Computed values

Compound & Symmetry & Case & Theory & Remark & Calculated band gap [eV] & measured \\
\hline
tetragonal TiV(001) surface & P4/nmm & 6.4-Å-thick slab & DFT (LDA) & - & 0.00 & - \\
orthorhombic RuPdO4 & Cmmm & - & DFT-PBEsol & - & 0.00 & - \\
tetragonal CuFeSb & P4/nmm & - & DFT-PBEsol & - & 0.00 & - \\
In6GaBi2 & - & (001)-oriented slab, thickness: approx. 8 Å, indexing: ordered cell & DFT-HSE06 & - & 0.00 & - \\
Ba3Ca & P-6m2 & (11-20) surface, 4.2 Å film & DFT-HSE06 & - & 0.00 & - \\
monoclinic V2O5 & P21/c & - & rVV10 & - & 2.00 & V2O5 (orthorhombic, Pmmn): optical gap 2.2 eV (single crystal, optical absorption edge) \\
tetragonal WNbSi2P2 & P4mm & - & DFT-HSE06 & - & 0.00 & - \\
NbPtCu & P-6m2 & (11-20) surface, 6.5 Å film & DFT-HSE06 & - & 0.00 & - \\
monoclinic Ag5Sn & C2/m & - & HISS & - & 0.00 & - \\
tetragonal Sc4WRu5(110) surface & P4/mmm & 4.4-Å-thick slab & DFT-HSE06 & - & 0.00 & - \\
tetragonal ThAsS(101) surface & P4/nmm & 7.2-Å-thick slab & SG4 & - & 0.00 & - \\
tetragonal TiV2Cr(110) surface & P4/mmm & 4.1-Å-thick slab & DFT-HSE06 & - & 0.00 & - \\
NbFeIrAl & F-43m & - & r2SCAN+rVV10 & - & 0.00 & - \\
Rb2VSe5 & C2 & (001) surface, 9.8 Å film & DFT-r2SCAN & not the ground state & 0.26 & - \\
MgLa2IrO6 & - & (010)-oriented slab, with a thickness of about 8 Å & DFT-HSE06 & doubtful & 1.43 & - \\
trigonal WMoAl2N4(11-20) surface & P3m1 & 7.5-Å-thick slab & TASK & - & 0.00 & - \\